crystal; symmetry; case; functional; remark; result
Ca₂Ta₂O₇ (calcium tantalum oxide); Cmc2₁; (110) facet, CaO termination above O; r²SCAN; -; "displacement of surface calcium atoms away from the middle of the slab 0.01 Å; displacement of surface oxygen atoms away from the middle of the slab 0.01 Å"
InGaZnO₄ (indium gallium zinc oxide); P2/m; V_Ga center, ordered alloy; PBE0; v_Ga can rearrange into a lower defect; "metastable trap level E_t − E_v (-2/-1) 1.85 eV; metastable trap level E_t − E_v (-3/-2) 2.00 eV"
pyrite PtN₂; -; S_N center, at the chemical potentials of the host's decomposition phases; r²SCAN with HSE06 band edges; -; "formation energy (charge +1, Fermi level at VBM) 0.92 eV; formation energy (charge 0, Fermi level at VBM) 3.25 eV"
Mg-In compound Mg₃In; P6₃/mmc; (101̄1) facet, 2 Mg termination above MgIn; r²SCAN; -; work function 3.7 eV
LaMgPd₂Ge₂ (lanthanum magnesium palladium germanide); P3̄m1; (0001) facet, La termination above Ge; r²SCAN; -; work function 3.0 eV
Rb₃H₆TeO₆Cl₃(022̄1) surface; R3̄c; H termination above O, H (out of HCl), HO₂ (out of RbHO₂) and Te, from the bulk band edges; r²SCAN; -; conduction band minimum below the vacuum level 2.5 eV
CaF₂ (calcium fluoride); Fm3̄m; Na_Ca–Fᵢ center; HSE06; -; "association energy (positive if bound) for Fermi energy at mid-gap -0.38 eV; association energy (positive if bound) for Fermi energy at the conduction band edge -0.38 eV; association energy (positive if bound) for neutral defects 0.49 eV"
delta-FeAl₃Si₂(001) surface; Pbcn; Al termination above Si; r²SCAN; -; work function 4.3 eV
CuGeAsS; R3m; Cu_Ge center; HSE06; further charges may be stable; "trap level E_t − E_v (-1/0) 0.07 eV; trap depth E_c − E_t (-1/0) 0.32 eV"
Ba₂YCu₂CoO₇(001) surface; Pmmm; Cu termination above 2 O and, on the other side, Ba termination above O; r²SCAN; -; "mean surface excess energy per unit area 0.93 J m-2; mean surface stress (f_xx + f_yy)/2 (tension positive) 1.1 N/m"
Ca₂ZrO₄ (calcium zirconium oxide); Pbam; La_Ca center, at the chemical potential limit most favorable to the defect; r²SCAN with HSE06 band edges; further charges may be stable; "formation energy (charge +1, Fermi level at VBM) -3.97 eV; formation energy (charge 0, Fermi level at VBM) 0.85 eV; formation energy (charge -1, Fermi level at VBM) 6.40 eV"
Ca(OH)Cl; P6₃mc; Oᵢ center, at the chemical potential limit most favorable to the defect; r²SCAN with HSE06 band edges; -; "formation energy (charge +1, Fermi level at VBM) 1.46 eV; formation energy (charge 0, Fermi level at VBM) 2.43 eV; formation energy (charge -1, Fermi level at VBM) 5.66 eV; formation energy (charge -2, Fermi level at VBM) 9.25 eV"
monoclinic HfO₂; P2₁/c; Ca_Hf–Lu_Hf center; HSE06; the host may rearrange around Ca_Hf–Lu_Hf(0); spin magnetic moment in the 0 charge state 1 μ_B
ZrI₃ (zirconium iodide); P6₃/mcm; -; r²SCAN+rVV10; -; nearest-neighbour Zr–I distance 2.91 Å
CaCN₂(011) surface; Pnma; N termination above CaC; r²SCAN; -; theoretical E_g,surf 4.22 eV
La-Ni-Rh compound LaNi₂Rh₃; P6/mmm; (101̄1) facet, half a layer of Rh termination above Ni; r²SCAN; -; isotropic surface stress f (tensile positive) 1.8 N/m